Formula & Symmetry & Case & Functional & r2SCAN energy change on adsorption of H₂S without dissociation [eV] \\
\hline
Pd₅AlTe & No. 123 & (001) face & r2SCAN & -0.38 \\
Co₂Ni & No. 164 & (0001) face & r2SCAN & -0.49 \\
PtPb & P63/mmc & (10-10) surface & r2SCAN & -0.26 \\
Pd30Rh6Te23 & P1 & (001) surface & r2SCAN & -0.54 \\
NiCuP₆ & No. 201 & (110) face & r2SCAN & -0.61 \\
L12 CoNi₃ & - & (111) face & r2SCAN & -0.53 \\
La₃Ni₈P₈ & No. 123 & (001) face & r2SCAN & -0.11 \\
Hf₃Pd₂Te & No. 139 & (001) face & r2SCAN & -0.09 \\
Mg₅RhPd₅Bi & No. 47 & (001) face & r2SCAN & -0.23 \\
MnP-type PdGe & No. 62 & (011) face & r2SCAN & -0.28 \\
CoNi₂ & No. 194 & (0001) face & r2SCAN & -0.48 \\
NiIrIn₃ & No. 11 & (201) face & r2SCAN & -0.81 \\
keithconnite (Pd₂₀Te₇) & - & (01-12) face & r2SCAN & -0.87 \\
Pd₃AsP₃Se₂ & No. 60 & (100) face & r2SCAN & -0.30 \\